{"compound": "Bi2Ir2O7", "space_group": "Fd-3m", "system": "-0.75% biaxial strain in the (111) plane", "method": "r²SCAN-L", "DOS within ~0.4 eV of EF [states/eV per atom]": 0.353, "strain energy [meV atom⁻¹]": 1.666, "average in-plane normal stress (+ tensile, − compressive) [GPa]": -2.429}
{"compound": "PBr2", "space_group": "No. 2", "method": "vdW-DF-C09", "computed smallest direct gap [eV]": 1.647}
{"compound": "C14H10N4O4", "space_group": "No. 2", "system": "1 GPa", "method": "DD-r²SCANH", "computed smallest direct gap [eV]": 6.288}
{"compound": "Ga4N2PSb", "space_group": "Amm2", "method": "r²SCAN", "ρ [g/cm3]": 5.541, "nearest-neighbor distance averaged over all atoms [Å]": 2.145, "unit-cell edge length a [Å]": 3.556, "b-axis lattice constant [Å]": 7.410, "c [Å]": 10.46, "d_avg (Ga site to first-shell neighbours) [Å]": 2.126}